bare RuAl(110), surface Ru atom (bonded to 6 Al and 4 Ru, and to C of the adsorbate; level with the adsorbate-free surface's top heavy atom; one of 2 alike) beside reacted CF (split into C (on Al and Ru) and F (on Al and Ru)), coverage 1.00 per nm²
functional: RPBE ΔSCF on r2SCAN+rVV10 geometries
remark: its lab check passed, but had no case like this; its calibration, in a metal, may not carry over; other products may be lower
Ru 3d5/2 XPS peak position on a Fermi-referenced binding-energy scale calibrated with one measured line: 279.18 eV

Ru(0001)-p(2×2)-O (θ = 1/4, hcp sites), surface Ru atom (bonded to 9 Ru, and to Cl of the adsorbate; 1.2 Å below the adsorbate-free surface's top heavy atom) beside intact adsorbed SiMe3Cl, surface concentration Γ = 0.99 nm⁻²
functional: r2SCAN ΔSCF on r2SCAN+rVV10 geometries
remark: its lab check passed, but had no case like this; at best metastable, as a reacted form is lower
Ru 3d5/2 XPS peak position on a Fermi-referenced binding-energy scale calibrated with one measured line: 279.60 eV
Ru 3d5/2 binding energy shift relative to the substrate peak: -0.39 eV
initial-state component of the Ru 3d5/2 binding energy shift with respect to the substrate line: -0.36 eV
Ru 3d5/2 final-state shift vs. the substrate line: -0.03 eV

α-cristobalite SiO2(101) surface with 2.4 OSi(CH3)3 and 2.4 OH groups per nm², Ru atom (in O4Ru; bonded to 4 O) of reacted RuO4 (turned into CH3O4Ru (with CH3 from the slab, on Si)), surface concentration Γ = 0.61 nm⁻²
functional: PBEsol ΔSCF on r2SCAN+rVV10 geometries
remark: its lab check passed, but had no case like this; one of several forms of this termination; its calibration, in a metal, may not carry over; other products may be lower; less sure, as electrons probably drifted into a level that the hole pulls down; functionals disagree widely; less sure for a transition metal in a compound
Ru 3d5/2 XPS binding energy referred to the vacuum level of the surface before adsorption and calibrated to a single measured peak: 290.30 eV

Mo(110), with half a layer of O in threefold hollows (2×1), Ru atom (bonded to 4 O) of intact adsorbed RuO4, coverage 0.89 per nm²
functional: PBEsol ΔSCF on r2SCAN+rVV10 geometries
remark: its lab check passed, but had no case like this; partly dissociated, with a bond stretched by over 18%; its calibration, in a metal, may not carry over; at best metastable, as a reacted form is lower; a bond of the surface opens; less sure for a transition metal in a compound
Ru 3d5/2 XPS peak position on a Fermi-referenced binding-energy scale calibrated with one measured line: 281.01 eV

bare W(110), Ru atom (in C8H10O2Ru; bonded to 6 C, and to 2 W of the surface) of reacted tricarbonyl(2,3-dimethylbutadiene)ruthenium (split into C8H10O2Ru (on W) and CO (on W)), coverage 0.88 per nm²
functional: RPBE ΔSCF on r2SCAN+rVV10 geometries
remark: its lab check passed, but had no case like this; its calibration, in a metal, may not carry over; other products may be lower; less sure for a transition metal in a compound
Ru 3d5/2 XPS peak position on a Fermi-referenced binding-energy scale calibrated with one measured line: 280.36 eV